Calculated properties

We ran hybrid DFT (HSE06) on Ag1 Al1 S1 Te1 (space group #24) and found that its calculated E_gap is 1.91 eV.

When H7 K2 Mo1 (space group #15) is calculated with DFT (r2SCAN), the ΔE_f is -0.21 eV/atom.

When Ge2 Hf1 Ti1 V2 (space group #107) is calculated with DFT (r2SCAN), the DOS at the Fermi level (SOC included) is 0.38 per eV per atom.

When Ir1 La1 Pd1 Sb2 (space group #129) is calculated with DFT (r2SCAN), the calculated band gap with SOC is 0.00 eV.